Computed values

r²SCAN run on cubic LiZrCu₄ (space group F4̄3m, No. 216) (remark: without LO-TO splitting) finished: top zone-centre optical mode = 356 cm^-1
PET-MAD-S 1.6+D3(BJ) (machine-learned potential) run on La2SeSPo (space group Cm) finished: mean atomic volume = 32 Å³ per atom